Simulation summary

[HSE] InBNP (010) surface [Cm, no. 8], 7.5 Å thick layer: E_vac − E_VBM = 5.07 eV
[vdW-DF3-opt2] Pt5Zn (101) surface [P4/mmm, no. 123], 10.7 Å thick layer (remark: doubtful): average DOS within approximately ±0.2 eV of the Fermi level = 1.198 states/eV per atom
[HSE] Ba2CuZn7 [P-4m2], Ga substituting for Zn (site 2 of 5), 14.3% Ga: average DOS within approximately ±0.4 eV of the Fermi level = 0.489 states/eV per atom
[GGA-PBEsol] chalcopyrite zinc silicon diarsenide: CBM effective mass = 0.34 m_e
[r²SCAN] CV2 [P-3m1, no. 164], Re atom occupying a vanadium lattice site (Re(V)), 1 out of 18: substitution energy E_sub = 0.52 eV
[r2SCAN+SOC] InAl2N2As [Cm, no. 8], neutral missing Al atom (v(Al)) (site 1 of 4), 36-atom cell, μ_i = μ_i(pure element) (remark: doubtful: it includes the strain energy of another functional's geometry): ΔE_f = 3.08 eV
[HSE] ZnIn2GeO6 [C2/m, no. 12]: computed largest spacing between adjacent energy levels near the Fermi level = 2.385 eV, computed energy gap between occupied and unoccupied states = 2.385 eV
[r²SCAN] TaPt2Ni (100) surface [Pmmn, no. 59], 4.4 Å thick layer: E_vac − E_F = 5.12 eV
[r²SCAN] Pd3AuBi6Sb2 [R-3]: average DOS within approximately ±0.4 eV of the Fermi level = 0.418 states/eV per atom
[HSE] RbNa2SbO4 [I-42m, no. 121]: cell parameter a = 5.944 Å, cell length c = 7.835 Å, density ρ = 3.806 g cm⁻³, average nearest-neighbor distance ⟨d_NN⟩ = 2.120 Å, minimum interatomic distance = 1.878 Å
[GGA-PBEsol] Sr2Rh4Sn3Bi [P-4m2, no. 115], neutral missing Rh atom (v(Rh)) (site 1 of 3), 30 atoms/cell: average DOS within approximately ±0.4 eV of the Fermi level = 0.564 states/eV per atom
[HSE] Ca4PtAu (101) surface [P4/mmm, no. 123], 16.2 Å thick layer: E_vac − E_F = 2.72 eV